Calculated properties

Task: estimate the PBEsol result for NaScHf2O6 (Pmm2) (at 3 GPa) (remark: doubtful).
Answer: shortest Hf nearest-neighbour distance 1.963 Å